Simulation summary

heavily doped SiGe (F-43m) with 3.12% substitution of Si by B ([B] = 7.3×10²⁰ cm⁻³), ordered alloy, periodic array of neutral dopants, at the undoped r2SCAN lattice, no spin-orbit coupling / HSE06 on r2SCAN geometries (remark: not checked against measurements) / Fermi level below the valence band edge (undoped host with as many holes in rigid bands): 0.291 eV / density of states at the Fermi level (undoped host with as many holes in rigid bands): 4e+21 per eV per cm³
perovskite SrTiO3 with 1 La for Sr and 1 Na for Sr in 4 formula units, lowest arrangement found, stress-free, space group P1, pseudocubic axes a ≤ b ≤ c / r2SCAN+rVV10 (remark: not checked against measurements; its symmetry isn't settled) / lattice constant a: 3.862 Å / lattice constant b: 3.873 Å / lattice constant c: 3.896 Å / volume per formula unit: 58.29 Å³ / mean bond angle at the anions that join octahedra: 166.7 degrees